Simulation summary

At the PET-OMAD-S (machine-learned potential) level, Sc3Rh2In3 in P-62m shows a formation energy from the elements of -0.7 eV atom⁻¹.

According to PBEsol, CuTiZr2 in P4/mmm has a formation energy from the elements of -0.1 eV atom⁻¹.

According to r2SCAN+D3(BJ), a 2D sheet of MoWSnS6 in Cm (1 layer) has a formation energy from the elements of -0.6 eV atom⁻¹.

At the PET-MAD-S 1.6 (machine-learned potential) level, Pb4ZnSnHg2Te8 in C2/m shows a formation energy from the elements of -0.3 eV atom⁻¹.